Within r2SCAN, In2Al4O9 (P-3c1, trigonal) is found to have an average In Bader charge of 1.96 e, an average Al Bader charge of 2.59 e and an average O Bader charge of -1.58 e.

Within r2SCAN, V11W2 (R-3m, rhombohedral) is found to have a product of resistivity and electron mean free path along the least favourable axis of 22.2 ×10⁻¹⁶ Ω m² and a transport spin polarization of 5 %.

Within r2SCAN, Y2Ni4As3P (P-4m2, tetragonal) is found to have an unscreened plasma frequency of 3.92 eV, a r.m.s. Fermi speed of 5.39 ×10⁵ m/s, an interconnect figure of merit ρλ of 18.2 ×10⁻¹⁶ Ω m², a lowest free-carrier plasma energy of 2.99 eV, a maximum plasma frequency of 4.31 eV and a ρλ along the most favorable axis of 14.6 ×10⁻¹⁶ Ω m².

Sc4Ir3Ag (P4/mmm, tetragonal) was studied in r2SCAN (remark: metallic, and in good metals electrons carry most of the heat), where its ratio of bulk modulus to shear modulus equals 2.10, its longitudinal wave speed cL equals 4.69 km/s, its shear wave velocity equals 2.53 km/s, its mean sound speed equals 2.83 km/s, its ΘD equals 325 K and its κph,min equals 0.81 W/(m K).